DFT results

compound; symmetry; functional; remark; energy per atom referenced to the C2/m structure [meV atom⁻¹]
selenium; Pm-3m, No. 221; LDA; doubtful: it includes the strain energy of another functional's geometry; -4.35
anatase (titanium dioxide); -; PBE; doubtful: it includes the strain energy of another functional's geometry; 4.54